## antifluorite K2Se (Fm-3m)
r2SCAN+rVV10 results
mean on site force constant (K): 31 N/m
mean on site force constant (Se): 48 N/m

## gallium aluminum nitride (GaAl3N4) (Pm)
r2SCAN results
mean on site force constant (Ga): 317 N/m
mean on site force constant (Al): 347 N/m
mean on site force constant (N): 338 N/m

## Mn(SeO3)2 (P21/c)
r2SCAN+U results
mean on site force constant (Mn): 473 N/m
mean on site force constant (Se): 485 N/m
mean on site force constant (O): 248 N/m

## Cu2HfTeSeS (C2/m)
r2SCAN results
mean on site force constant (Cu): 74 N/m
mean on site force constant (Hf): 191 N/m
mean on site force constant (Te): 128 N/m
mean on site force constant (Se): 140 N/m
mean on site force constant (S): 137 N/m

## 9R-BaMnO3 (R-3m)
r2SCAN+U results
mean on site force constant (Ba): 102 N/m
mean on site force constant (Mn): 430 N/m
mean on site force constant (O): 186 N/m

## AlCrW2O8 (P2/c)
r2SCAN+U results
mean on site force constant (Al): 266 N/m
mean on site force constant (Cr): 353 N/m
mean on site force constant (W): 541 N/m
mean on site force constant (O): 256 N/m

## Ga2Se2S (I41md)
r2SCAN+rVV10 results
mean on site force constant (Ga): 171 N/m
mean on site force constant (Se): 143 N/m
mean on site force constant (S): 128 N/m

## indium gallium aluminum oxide (InGaAl2O6) (C2/c)
r2SCAN results
mean on site force constant (In): 220 N/m
mean on site force constant (Ga): 372 N/m
mean on site force constant (Al): 402 N/m
mean on site force constant (O): 269 N/m

## Ti4Ge3Si (P21/m)
r2SCAN results
mean on site force constant (Ti): 167 N/m
mean on site force constant (Ge): 183 N/m
mean on site force constant (Si): 187 N/m

## InV(PO4)2 (C2/m)
r2SCAN+U results
mean on site force constant (In): 251 N/m
mean on site force constant (V): 329 N/m
mean on site force constant (P): 986 N/m
mean on site force constant (O): 349 N/m

## CaSeO4·2H2O (C2/c)
r2SCAN+rVV10 results
mean on site force constant (Ca): 130 N/m
mean on site force constant (H): 268 N/m
mean on site force constant (Se): 975 N/m
mean on site force constant (O): 366 N/m

## tantalum boride (Ta3B2) (P4/mbm)
r2SCAN results
mean on site force constant (Ta): 336 N/m
mean on site force constant (B): 185 N/m